Simulation summary

We ran a mean-field microkinetic model on RPBE//rev-vdW-DF2 (worse than guessing on published processes) on thermal ALD of Mo on Mo(321) using MoO2Br2 and NH3 (doses: 10 Pa for 2 s then 100 Pa for 10 s, with 5 s purges) (remark: this model missed its lab check; every site acts as a step edge in the model; saturation is unsure, as dense layers rebuild the surface; no growth of Mo; that may be false, as this functional puts deposition too far uphill) and found that its net areal density of Mo atoms added per cycle at 100 °C is 0.00 atoms/nm², its net areal density of Mo atoms added per cycle at 200 °C is 0.00 atoms/nm², its net areal density of Mo atoms added per cycle at 300 °C is 0.00 atoms/nm² and its net areal density of Mo atoms added per cycle at 400 °C is -0.025 atoms/nm².